In4GaBP3As3 in Cm / GGA-PBEsol (remark: doubtful: the gap is so narrow that the bands may be inverted) / electron effective mass: 0.04 electron masses
hexagonal S2 W1 in No. 194, free-standing 2D crystal, 2-layer slab / GLLB-SC / electron effective mass: 0.62 electron masses
B6 C3 S1 Se2, free-standing 2D crystal / r2SCAN+rVV10 / electron effective mass: 0.46 electron masses
hexagonal As1 Hg3 I1 S1 Se3 in No. 186, free-standing 2D crystal, 3-layer slab / PBE+D3(BJ) / electron effective mass: 0.22 electron masses
monoclinic Mo1 S1 Se1 in No. 8, free-standing 2D crystal, layer number N = 1 / rev-vdW-DF2 / electron effective mass: 0.60 electron masses
monoclinic Ga1 In2 N6 Sc3 in No. 12 / r²SCAN / electron effective mass: 0.13 electron masses
In3AlGaP3As2 in Cm / GGA-PBE / electron effective mass: 0.05 electron masses
HfPbSi4N8 in P1 / GFN1-xTB (tight binding) / electron effective mass: 1.16 electron masses
trigonal Cd2 Mg3 Te6 Zn1 in No. 157 / GGA-PBEsol / electron effective mass: 0.11 electron masses
In2Te5 in I4/m / GGA-PBEsol / electron effective mass: 0.30 electron masses
orthorhombic ordered InBr0.5I0.5 in No. 38, free-standing 2D crystal, 3-layer slab / rev-vdW-DF2 / electron effective mass: 0.21 electron masses
rhombohedral Cd1 Ge1 O6 Si1 Zn1 in No. 146 / GGA-PBE / electron effective mass: 0.22 electron masses
monoclinic As1 O10 P1 Ta2 in No. 5 / GGA-PBEsol / electron effective mass: 0.89 electron masses
orthorhombic C1 Si1 in No. 44 / LDA (remark: doubtful: the gap is so narrow that the bands may be inverted) / electron effective mass: 0.32 electron masses; vs expt.: C1 Si1 (α, wurtzite, P63mc): electron mass 0.6 m_e
monoclinic ordered AlAs0.5P0.5 in No. 8 / GGA-PBEsol (remark: doubtful) / electron effective mass: 0.38 electron masses
B4PN3 in P-43m / GGA-PBE / electron effective mass: 0.36 electron masses